luzonite AlGa₃As₄, electrons as charge carriers by PBEsol on HSE06 bands => multivalley density of states effective mass (300 K) 0.091 mₑ, effective DOS N_eff (T = 300 K) 0.069 ×10¹⁹ per cm³, calculated Seebeck coefficient S at room temperature and 1 × 10¹⁸ cm⁻³ -160 uV/K, calculated maximum power factor S²σ at room temperature 20 μW/(cm K²), high-frequency dielectric constant 10.4, εs 12.4
anatase (titanium dioxide), mobile holes (h⁺) by PBEsol on HSE06 bands (remark: The power factor isn't converged with the carriers' mesh of wavevectors) => multivalley density of states effective mass (300 K) 4.0 mₑ, effective DOS N_eff (T = 300 K) 20 ×10¹⁹ per cm³, calculated Seebeck coefficient S at room temperature and 1 × 10¹⁸ cm⁻³ 610 uV/K, calculated maximum power factor S²σ at room temperature 16 μW/(cm K²), high-frequency dielectric constant 5.40, εs 52.6